Simulation summary

TiTaMo4 (space group F-43m)
functional: PBEsol
electronic DOS in a window of about ±0.4 eV centered on the Fermi energy: 0.816 states/eV per atom

HgGeBiSb (space group I212121), 1/1 SL
functional: r2SCAN
electronic DOS in a window of about ±0.4 eV centered on the Fermi energy: 0.140 states/eV per atom

A15 V3Sn
functional: PBEsol
electronic DOS in a window of about ±0.4 eV centered on the Fermi energy: 1.377 states/eV per atom

NbMoRu2Co2 (space group P-6m2), 1/1 SL
functional: r2SCAN
remark: doubtful: the average over energy may be far from the value at the Fermi level itself, and can even change the other way
electronic DOS in a window of about ±0.4 eV centered on the Fermi energy: 0.644 states/eV per atom

Zr2Ta2SeSTe6 (space group P3m1), 1/1 SL
functional: HSE06+D3(BJ)
electronic DOS in a window of about ±0.4 eV centered on the Fermi energy: 0.347 states/eV per atom

CoCuNiSi3 (space group R3m)
functional: r2SCAN
electronic DOS in a window of about ±0.4 eV centered on the Fermi energy: 0.441 states/eV per atom

Ca2Ag3Ga (space group R-3m)
functional: r2SCAN+SOC
electronic DOS in a window of about ±0.4 eV centered on the Fermi energy: 0.474 states/eV per atom

Pt5Pb (space group Cmmm)
functional: r2SCAN+SOC
electronic DOS in a window of about ±0.4 eV centered on the Fermi energy: 0.764 states/eV per atom

Ni2Ga2Al (space group P-3m1)
functional: r2SCAN
electronic DOS in a window of about ±0.4 eV centered on the Fermi energy: 0.259 states/eV per atom

Cd2HfAlPd4 (space group P4/mmm), 1 + 1 superlattice
functional: vdW-DF2
electronic DOS in a window of about ±0.4 eV centered on the Fermi energy: 0.469 states/eV per atom

Li2WS3 (space group R-3c)
functional: PBEsol
electronic DOS in a window of about ±0.4 eV centered on the Fermi energy: 0.517 states/eV per atom

TiCoCu (space group Cmcm)
functional: vdW-DF2
electronic DOS in a window of about ±0.4 eV centered on the Fermi energy: 0.552 states/eV per atom